DFT results

According to PBEsol, Sc$_{4}$TeS$_{2}$ (#63) (biaxially strained by +1.5% in the (010) plane) has a calculated energy band gap of 0.00 eV.

At the HSE06 level, Nb2PdSe4 (C2/m) (on the lattice of Nb2PdTe4) shows a calculated energy band gap of 0.00 eV.

At the MS-PBEl level, TiVSn2S8 (P2/m) shows a calculated energy band gap of 0.00 eV.

At the HLE17 level, the Ru-Rh-In compound RuRh$_{2}$In$_{3}$ (#139) (ordered I4/mmm structure with 67% unlike-atom pairs) shows a calculated energy band gap of 0.00 eV.

According to r2SCAN, Si2GeC3 (Cm) (-0.8% biaxial strain in the (100) plane) has a calculated energy band gap of 1.94 eV.

At the HSE06 level, the Pt-Ni-Pb compound Pt$_{2}$Ni$_{3}$Pb$_{4}$ (#156) (using the Pt$_{2}$Ni$_{3}$Sn$_{4}$ cell parameters) shows a calculated energy band gap of 0.00 eV.

According to LDA, Cs$_{2}$NbI$_{6}$ (cesium niobium iodide) (#225) (biaxially strained by -1.2% in the (110) plane) (remark: doubtful: a missing or small moment may come from starting with too little spin, or none) has a calculated energy band gap of 0.00 eV.

At the PBE0-1/3 level, LiSnNO (#59) shows a calculated energy band gap of 3.76 eV.

At the vdW-DF-cx level, the Hg-Ga-Al-In compound Hg$_{2}$Ga$_{3}$AlIn$_{2}$ (#71) shows a calculated energy band gap of 0.00 eV.

At the mBJ level, CuAu-type In$_{0.5}$Ga$_{0.5}$P (biaxially strained by -2.4% in the (001) plane) shows a calculated energy band gap of 2.06 eV. As measured, In0.5Ga0.5P (phase not stated) has a band gap of 1.83 eV (p-type).

According to CAM-B3LYP, RbYbSe$_{2}$ (rubidium ytterbium selenide) (#166) ((0001) in-plane biaxial strain of +1%, no out-of-plane cell relaxation) (remark: 4f levels left out) has a calculated energy band gap of 5.73 eV.

At the HSE06 level, Cd2Hg2Te3S (P1) (-3% uniaxial strain along [001]) shows a calculated energy band gap of 0.68 eV.

According to PBEsol, N-Nb2O5 (C2/m) (-3.6% biaxial strain in the (001) plane, other dimensions held) (remark: doubtful: the cell isn't fully relaxed) has a calculated energy band gap of 1.91 eV. In the lab, Nb2O5 (phase not stated) shows a band gap of 3.4 eV (n-type).

At the GW (G0W0@PBE) level, antifluorite lithium selenide (#225) shows a calculated energy band gap of 4.47 eV.

According to B1WC, Ga$_{4}$SnSb$_{2}$Te (#42) (Fmm2 configuration) has a calculated energy band gap of 0.37 eV.

At the rev-vdW-DF2 level, ordered HfSi$_{0.5}$Ge$_{0.5}$ (#47) shows a calculated energy band gap of 0.00 eV.

At the LDA level, Sb3Se4 (R-3m) shows a calculated energy band gap of 0.00 eV.

At the SOGGA level, In3Ga4SbAs6 (R3m) (+2% biaxial strain in the (0001) plane) shows a calculated energy band gap of 0.00 eV.

According to r2SCAN, La$_{2}$Mn$_{2}$Al$_{2}$C (lanthanum manganese aluminum carbide) (#12) has a calculated energy band gap of 0.00 eV.

According to HSE06, MgHg3Se4 (Pc) has a calculated energy band gap of 0.62 eV.

At the CAM-B3LYP level, C$_{10}$H$_{12}$N$_{2}$ (#14) (at a pressure of 2 GPa) shows a calculated energy band gap of 7.82 eV.

According to LAK, the W-Cu-Al compound WCu$_{3}$Al$_{2}$ (#194) has a calculated energy band gap of 0.00 eV.

According to HSE06, Ce$_{2}$Li$_{2}$O$_{2}$TeS (#74) has a calculated energy band gap of 2.35 eV.

According to vdW-DF-C09, RbTe (rubidium telluride) (#189) (at a pressure of 0.5 GPa) has a calculated energy band gap of 0.39 eV.

At the HSE06 level, triclinic ordered LiBTe0.25S0.25Se1.5 (P1, No. 1) shows a calculated energy band gap of 2.72 eV.

At the HSE06 level, the Co-Pd-Fe compound Co$_{2}$PdFe$_{4}$ (#107) ((110) in-plane biaxial strain of +1.6%, no out-of-plane cell relaxation) shows a calculated energy band gap of 0.00 eV.

According to HSEsol, CmPd$_{3}$ (#221) (uniaxial strain ε = +3% along [110]) has a calculated energy band gap of 0.00 eV.

According to rev-vdW-DF2, Ge$_{3}$In$_{2}$Te$_{6}$ (#166) has a calculated energy band gap of 0.00 eV.

According to HSEsol, RhNi3 (Pmmn) (remark: doubtful: the cell isn't fully relaxed) has a calculated energy band gap of 0.00 eV.

According to optB86b-vdW, Sc4PdPt2Ga (R-3m) has a calculated energy band gap of 0.00 eV.

At the PBEsol level, the Mn-Ru-Ga compound MnRu$_{5}$Ga$_{4}$ (#123) (using the MnCo$_{5}$Ga$_{4}$ cell parameters) shows a calculated energy band gap of 0.00 eV.

At the rVV10 level, GeBi$_{2}$Sb$_{2}$Te$_{7}$ (#164) shows a calculated energy band gap of 0.27 eV.